Computed values

We ran rev-vdW-DF2 on N2_ad → 2 N_ad on Rh(111) with a preadsorbed Cl layer of 7.0 atoms nm⁻² (slab cell with a surface area of 1.01 nm²) (remark: not checked against measurements) and found that its reaction energy E_rxn, non-interacting separate adsorbates is 1.09 eV.
We ran r²SCAN+rVV10 on the band of the C-H stretch of CH3 bonded to N (mixed with the antisymmetric C-H stretch of CH3 bonded to N; the 2nd highest in wavenumber of 3 such; one mode per cell) at the reacting site after the step N-H* + Hf(NMe2)4 → N-Hf(NMe2)3* + HNMe2 on AlN(10-10) slab with a single H adsorbed on every top-layer N and a single NH2 on every top-layer Al (0.9 nm² per periodic cell) (remark: the product may have lower forms) and found that its bond length averaged over the stretching bonds is 1.102 Å.
We ran RPBE//rev-vdW-DF2 on the ZnI2 adsorbate on Cu(111) (remark: the same calculation in rev-vdW-DF2 missed its lab check; an adsorbate has partly split; close to its periodic image, so may depend on the cell's size; some starts fell apart, so it may be short-lived) and found that its surface binding energy of the adsorbate, Eb (negative if bound) is -0.52 eV and its formation energy, ΔE_form, using solid Zn, HI gas and H2 gas as references is -2.10 eV.
When Al(C2H5)3Cl* + Ti(CH3)Cl2* -> Al(C2H5)2Cl* + Ti(C2H5)(CH3)Cl2* on γ-TiAl(110) with Al termination is calculated with optB88-vdW//rev-vdW-DF2 (remark: this method puts whole depositions too far uphill), the reaction energy E_rxn, non-interacting separate adsorbates is -0.65 eV.
When a 4-layer stack of InSe in AbbA BccB CaaC BccB stacking (stacking listed bottom to top, anions in uppercase) is calculated with LDA (remark: not checked against measurements), the van der Waals gap between the facing atomic planes of layers 1 and 2 from the bottom is 2.867 Å, the van der Waals gap between the facing atomic planes of layers 2 and 3 from the bottom is 2.867 Å and the van der Waals gap between the facing atomic planes of layers 3 and 4 from the bottom is 2.866 Å.
We ran r²SCAN-D4/SMD//B3LYP-D4 on Si–N bond cleavage in the silicon nitride cluster model Si(NH2)2(OH)-NHSiH3 by HF with acetic acid in aqueous solution (with 3 extra water molecules treated explicitly, 1 mol L⁻¹ preassembled etchant, via an associative pathway) (remark: this method missed its lab check; probably overstates the barrier, as another protonated group would leave first; a lower path may exist; ωB97M-V's Si-N barriers are far below those from measured etch rates) and found that its Δ‡G at 25 °C (greatest increase from the reactants or any preceding local minimum, counting those off the path) is 51.4 kJ mol⁻¹ and its log10 of the pseudo-first-order Eyring rate constant per bond in s⁻¹ at 25 °C and 1 mol/L preassociated etchant is 3.8.
When the gas-phase abstraction Rh(acac)(cod) + H → Rh(cyclo[CH2CH2CHCHCH2CHCHCH])(acac) + H2 (acac: acetylacetonate, cod: 1,5-cyclooctadiene) is calculated with ωB97M-V//ωB97X-D3(BJ), the Eckart-barrier tunneling enhancement factor at the highest saddle point at 100 °C is 3.1, the Eckart-barrier tunneling enhancement factor at the highest saddle point at 200 °C is 2, the Eckart-barrier tunneling enhancement factor at the highest saddle point at 300 °C is 1.6 and the Eckart-barrier tunneling enhancement factor at the highest saddle point at 400 °C is 1.4.
We ran GGA-PBEsol on the coincidence interface of Si-terminated NiSi2(111) with Ti-terminated TiN(111) (7:12 coincidence cell, rotation angle 10.9°, TiN strained by -2.8% and -2.8%) (remark: the same calculation in r2SCAN missed its lab check; an idealized interface) and found that its thermodynamic work of adhesion is 3.65 J m⁻².
When the BI3 adsorbate on Mo(110) is calculated with RPBE//rev-vdW-DF2 (remark: the same calculation in rev-vdW-DF2 missed its lab check; some starts fell apart, so it may be short-lived), the surface binding energy of the adsorbate, Eb (negative if bound) is -0.37 eV and the ΔE_form with HI, BH3 and H2 gases as the energy reference is -1.83 eV.
We ran r²SCAN on one added water molecule (whole or as two hydroxyls) in amorphous In-Ga oxide (In:Ga = 1:5) (charge 0, as two hydroxyls, with O bonded to Ga at 1.88 Å, Ga at 1.90 Å, and O bonded to Ga at 1.96 Å, Ga at 2.10 Å) (remark: a learned potential made the glass) and found that its harmonic frequency of the defect's highest localized mode with the host clamped is 3575 cm⁻¹ and its mean atoms-in-molecules (AIM) charge of that oxygen is -1.30 e.
We ran HSE06 on r²SCAN+rVV10 geometries on w-AlN:In with In at 33.3% of cation sites ((0001)-oriented film at -3% biaxial strain, single Al32In16N48 special quasirandom structure, lowest unconstrained polarization-switching path found for 48 formula units) (remark: not checked against measurements) and found that its switching barrier Eb is 91.0 meV per formula unit.
We ran ωB97M-V/SMD//B3LYP-D4 with no outer waters on aqueous-phase [Ru(C2H4NO2)(OH)(H2O)3]+ (octahedral, doublet, ligand bound by 1 amine N and 1 carboxyl O; ligand, in any protonation state: glycinate) and found that its Ru–ligand Wiberg bond order (carboxyl O donor) is 0.48, its Ru–N(amine) Wiberg bond index is 0.47, its bond order between ruthenium and coordinated OH⁻ from Wiberg analysis is 0.74, its WBI_min(Ru–OH2) is 0.25 and its highest Wiberg bond index (WBI) between Ru and a coordinated water molecule is 0.30.